First-principles data

CsAg3O2 (space group P-3m1) was studied in HSE06, where its theoretical minimum direct energy gap equals 2.72 eV.